| Formula | Symmetry | Case | Theory | Remark | PL FWHM (0 K, electron capture, initial charge +3) [eV] |
|---|---|---|---|---|---|
| wurtzite AlN | P63mc | P on N's site, net spin 1 μB at charge +3 and 0 μB at charge +2 | DD-r²SCAN | the same atoms are lower as another defect; such values missed their lab check | 0.60 |